Simulation summary

We ran DFT (r2SCAN) on Sr2Re6S11 (R-3c) and found that its enthalpy of formation is -1.02 eV/atom.

We ran DFT (PBE) on Rb2SnSi2O7 (R-3m, No. 166) and found that its total magnetic moment per atom is 0.00 Bohr magnetons per atom.

We ran hybrid DFT (HSE06) on RbAuI2 (I4/mcm, No. 140) and found that its calculated Eg^dir is 4.08 eV and its volumetric mass density is 4.90 g/cm³.

When Hg2PtI6 (P21/c) is calculated with r²SCAN+rVV10, the volumetric mass density is 6.77 g/cm³, the decomposition energy ΔEd (compound minus competing phases) is 27 meV atom⁻¹ and the cohesive energy (E_coh) is 2.06 eV/atom.

When BaMn2SbAs (I4mm, No. 107) is calculated with DFT (r2SCAN), the total magnetic moment per atom is 0.00 Bohr magnetons per atom.

When Mn2TaO3F3 (P21, No. 4) is calculated with r²SCAN+U, the enthalpy of formation is -2.92 eV/atom.

We ran DFT (r2SCAN) on Na6Mn5Te8 (C2, No. 5) and found that its calculated band gap is 1.73 eV.

When dysprosium orthoborate (DyBO3) (Ama2, No. 40) is calculated with r²SCAN+rVV10 (remark: 4f moments left out), the total magnetic moment per atom is 0.00 Bohr magnetons per atom.

When scandium oxide fluoride (ScOF) (I-4m2, No. 119) is calculated with hybrid DFT (HSE06), the enthalpy of formation is -3.77 eV/atom.

We ran DFT (r2SCAN) on NaZn4Sb3 (R-3m, No. 166) and found that its enthalpy of formation is -0.17 eV/atom.

When Mn4SeS3 (P3m1, No. 156) is calculated with DFT (r2SCAN), the enthalpy of formation is -1.07 eV/atom.

We ran r²SCANh on Sr2ZnWO6 (I4/m) and found that its calculated band gap is 4.33 eV.

We ran DFT (r2SCAN) on KAgAu2S2 (P-3m1, No. 164) and found that its enthalpy of formation is -0.49 eV/atom.

When Mn2Se2S (P-1, No. 2) is calculated with DFT (r2SCAN), the largest atomic magnetic moment is 4.03 Bohr magnetons, the net magnetization is 0.91 T, the absolute DOS spin polarization at EF is 100 % and the min(E_non-FM) − EFM is 15 meV per magnetic atom.

We ran DFT (r2SCAN) on RbSbB2O6 (Pmn21) and found that its enthalpy of formation is -2.18 eV/atom.

We ran DFT (PBE) on silicon(IV) oxide (SiO2) (I-43m, No. 217) and found that its total magnetic moment per atom is 0.00 Bohr magnetons per atom.